Simulation summary

1. ReRu₃(0001) surface (P6₃/mmc, no. 194), 6.5 Å film: GGA-PBE work function 4.89 eV
2. SnO₂(0001) surface (P3₂21, no. 154), 8.5 Å film: GGA-PBE ionization energy 7.52 eV; vs measured: SnO2 (P42/mnm): ionisation energy = 7.9 eV
3. Co₃Pd(110) surface (Pmmm, no. 47), 4.1 Å film: GGA-PBEsol surface energy 2.09 J/m2
4. Ta5NbC3 (Cm), V substituting for Ta (site 1 of 5), 5% V: r²SCAN lattice constant a 16.15 Å, lattice constant b 3.105 Å, lattice constant c 4.936 Å, mean distance from the doped site to its 3 nearest neighbours 2.098 Å, change in volume per atom -0.769 %